Simulation summary

Cs2PuO2Cl4 (C2/m, no. 12), nitrogen substituting for oxygen (N_O), dopant: N, 25% by DFT-PBEsol -> cell parameter a 12.26 Å, unit-cell parameter b 7.330 Å, length of lattice vector c 6.020 Å, average distance from the impurity site to its closest neighbour 1.710 Å, relative variation of the volume per atom -0.195 %
WInO4 (P2_1/c, no. 14) by r2SCAN+rVV10 -> density of states within about 0.4 eV of the Fermi energy 0.395 states/eV per atom
Ga5N3Se2S (Pmm2) by MS2 (remark: doubtful: it includes the strain energy of another functional's geometry) -> mixing energy relative to Ga5N3Se3 and Ga5N3S3 in the Pmm2 structure 13.72 meV atom⁻¹
AgZnGaSe3 (Cm, no. 8) by N12-SX -> calculated minimum direct band gap 1.088 eV
Ca3Sn (P63/m) by vdW-DF3-opt1 (remark: doubtful: it includes the strain energy of another functional's geometry) -> formation energy per atom -0.53 eV/atom
HfNbO4 (P-42_1m, no. 113), neutral oxygen vacancy (V_O) (next to 2 Hf and 1 Nb), 24-atom supercell, referenced to the pure elements by WC (remark: doubtful: it includes the strain energy of another functional's geometry) -> ΔEf 6.46 eV
ilmenite NiTiO3 (R-3), Te substituting for Ti, 1 in 8 by r2SCAN+rVV10 (remark: not the ground state) -> total spin moment per cell 16 μ_B, maximum spin magnetic moment on a single atom 1.654 μ_B
LaNiAs2 (P4/nmm, no. 129) by HSE12 -> density of states within about 0.2 eV of the Fermi energy 0.479 states/eV per atom
Co2FeSi (Fm-3m), Pt substituting for Fe, 25% Pt by DFT (LDA) -> density of states within about 0.4 eV of the Fermi energy 1.001 states/eV per atom, spin polarisation in the vicinity of the Fermi level -54.91 %, total spin moment per cell 16.71 μ_B, maximum spin magnetic moment on a single atom 2.585 μ_B
HfZr2TiN4 (C2/m), neutral Hf vacancy, 32-atom cell by DFT-PBEsol -> density of states within about 0.4 eV of the Fermi energy 0.293 states/eV per atom
Fe2TlSe2 (I4/mmm, no. 139), zinc substituting for iron (Zn_Fe), sublattice concentration 1/10 by WC (remark: doubtful: it includes the strain energy of another functional's geometry) -> substitution energy E_sub -0.42 eV
Na2ZrCl6 (R-3, no. 148), 2D form, 2 layers thick by DFT (LDA) -> orientationally averaged effective hole mass (harmonic average) 4.667 mₑ